fluorinated wurtzite ZnO(10-10) slab, 11.9 F per nm², O atom (in C5HF6O2; bonded to C, and to 2 Zn of the surface) of reacted hexafluoroacetylacetone (enol) (split into C5HF6O2 (on Zn) and H (on O)), coverage 0.75 per nm² by r2SCAN+rVV10 (remark: the surface is metastable, as it has a lower form; other products may be lower) -> d_O-C 1.27 Å, minimum O–Zn bond distance to the substrate 2.10 Å, longest O–Zn bond length to the surface 2.19 Å, height along the surface normal, measured from the adsorbate-free slab's topmost heavy atom -0.6 Å
otherwise bare GaSb(110), reaction Ga(CH3)2* → GaCH3* + CH3* (decomposition of an adsorbed fragment; the group's CH3 moves to a surface Ga atom that is three or more bonds from its site, and its Ga atom bonds to a surface Sb atom that is two bonds from its site) at two bonded surface atoms (Ga-CH3 and Sb-Ga(CH3)2), 1.58 nm² cell by r2SCAN+rVV10 -> d(C–Ga) at the TS (bond formed) 2.05 Å, d(Ga–Sb) at the TS (bond formed) 4.39 Å, TS bond length of the Ga–C bond that is cleaved 2.72 Å, lower bound on the imaginary mode frequency at the first-order saddle point 69 cm-1
monoclinic ZrO2, Zr-site Mg, net spin 1 μB at charge +1 and 0 μB at charge 0 by HISS (remark: the same atoms are lower as another defect; the carrier changes its orbital on the way; the host also self-traps holes; such barriers missed their lab check, and real ones can be far lower) -> Marcus barrier height for hole trapping at the defect with charge 0 0.01 eV
the reaction Ta(CH3O)4* → Ta(CH3O)3* + CH3O* on N-terminated ε-TaN(10-11) by r2SCAN+rVV10//rev-vdW-DF2 (remark: the same calculation in rev-vdW-DF2 missed its lab check) -> reaction barrier measured from the adsorbed reactant 0.72 eV
180°-rotated stack of CdI2-type monolayer ZnBr2 on monolayer SnSe2 with AbC BaC registry, sites lettered from the bottom, anions in capitals, strained to a common lattice by r2SCAN+rVV10 (remark: not checked against measurements) -> valence band maximum at 0.24 of the way from Γ to M relative to the upper vacuum level -6.156 eV, share of the VBM partial charge density in layer 1 from the bottom 100 %, share of the VBM partial charge density in layer 2 from the bottom 0.00 %, conduction band edge at M with respect to the vacuum level above the slab -5.112 eV, contribution of layer 1 from the bottom to the conduction band minimum 99 %, contribution of layer 2 from the bottom to the conduction band minimum 1 %
non-crystalline Ga-Zn oxide of metal composition Ga:Zn = 1:2, Zn atom (bonded to 3 O and 1 H; to 4 O without the defect; 1.91 Å from the defect) at an O vacancy holding one H (charge +1; as H on metal; the missing O was bonded to 2 Ga and 1 Zn; nearest metals Ga at 2.1 Å, Zn at 2.3 Å, Ga at 2.4 Å, Ga at 3.0 Å and Zn at 3.2 Å) by HSE06 on r2SCAN geometries (remark: such values missed their lab check; a learned potential made the glass; includes a lasting rearrangement of the glass; the sign means little, as η is near 1) -> C_Q(⁶⁷Zn) -35.8 MHz
amorphous In-Zn oxide (In:Zn = 1:5), In atom (bonded to 5 O; 2.59 Å from the defect) at interstitial H (charge -1; as a hydroxyl; nearest metals Zn at 2.3 Å, Zn at 2.3 Å, Zn at 2.5 Å, Zn at 2.5 Å and In at 2.6 Å) by HSE06 on r2SCAN geometries (remark: such values missed their lab check, which had only other elements; a learned potential made the glass; it may ionize in a larger cell; metals trap two of the electrons, and in HSE06 such forms are almost never as stable as charge +1) -> ¹¹⁵In nuclear quadrupole coupling constant (C_Q) -295 MHz
the reaction Si2H6* + F* → SiH3SiH2* + HF* on Si-terminated Mo3Si(110) precovered with 14.8 F per nm², 1.35 nm² cell by optB88-vdW//rev-vdW-DF2 (remark: the same calculation in rev-vdW-DF2 missed its lab check on clean surfaces' barriers; the surface itself rearranges; the layer rearranges into a lower form than its reference; it may split as it lands; the layer has a lower arrangement that the search missed; the barrier may be too high, as the path starts above the reactants' lowest state; the layer rearranges into a higher form than its reference, and a lower one may exist; may include a further rebuilding of the surface) -> activation barrier with respect to the separately adsorbed reactants 2.25 eV
underdense amorphous InGaZnO4 of density 5.53 g/cm³, Zn atom (neighbours O at 1.89, 2.00 and 2.00 Å; H at 1.66 Å; nearest metal Zn at 2.79 Å; 1.66 Å from the defect) at two interstitial H from a split H2 (charge 0; as one H on metal and a hydroxyl; the metals nearest to either H are Zn at 1.7 Å, Zn at 1.7 Å, Zn at 2.3 Å, Ga at 2.4 Å and Ga at 2.6 Å) by DFT (r2SCAN) (remark: not checked against measurements; a learned potential made the glass; with the core hole its sign may differ) -> initial-state zinc 1s core-electron binding energy minus its mean value in the film without defects 0.15 eV, initial-state Zn 1s core-level binding energy shift relative to the same atom in the defect-free structure 0.07 eV
gas-phase ligand exchange ScCp2Cl + Zn(C2H5)2 → Sc(C2H5)Cp2 + Zn(C2H5)Cl by collision-limit rate theory on PBE0-D3(BJ)//ωB97X-D3(BJ) (remark: not checked against measurements; no saddle was found, and the real rate may be far lower) -> log10 of the upper-bound bimolecular rate constant in cm³/(molecule·s) at 100 °C (high-pressure limit) -19.0, log10 of the upper-bound bimolecular rate constant in cm³/(molecule·s) at 200 °C (high-pressure limit) -17.1, log10 of the upper-bound bimolecular rate constant in cm³/(molecule·s) at 300 °C (high-pressure limit) -15.9, log10 of the upper-bound bimolecular rate constant in cm³/(molecule·s) at 400 °C (high-pressure limit) -15.0
O in-diffusion at Si-terminated PtSi(011), axes b < a < c, the most weakly bound atom of an adsorbed layer of 5.1 O atoms/nm² (4 per cell), with the others left on the surface, from its most stable site on the surface to that up to 2.37 Å deep by rev-vdW-DF2 (remark: not checked against measurements; the layer reconstructs the surface, and other reconstructions may be lower; a whole plane shifted sideways, so it may depend on the slab's size; rough, as the saddle is mainly a motion of other atoms; the saddle leads to a state with a displaced host atom) -> ν_0(300 °C) 5.8e+12 s⁻¹
hydroxylated α-Al2O3(0001) (15.3 bridging OH/nm²), ordered monolayer of the aminosilane C10H12F5NSi (O-H* + R-SiMe2(NMe2) → O-SiMe2R* + HNMe2, R = pentafluorophenyl), 2.56 molecules per nm², 2 per cell by r2SCAN+rVV10 on rev-vdW-DF2 geometries (remark: this kind of calculation missed its lab check; such changes were mostly too negative) -> work function change upon coating (vacuum level shift, no band bending) 1.52 eV